Calculated properties

According to transition-state theory on HSE06-D3(BJ)//r2SCAN+rVV10, MoCl5 adsorbed on a full inhibitor layer of methanesulfonic acid (bound by MeSO3H + OH* → CH3SO3* + H2O; 3.4 per nm²) on amorphous SiO2 with 4.1 OH per nm² (1.45 nm² cell, gas at 10 Pa) (remark: not checked against measurements; one patch of a glass that a learned potential made; the slab has a lower form; with estimated vibrations) has a log10 θeq of the intact molecule at 400 °C, neglecting reactions of -7.9.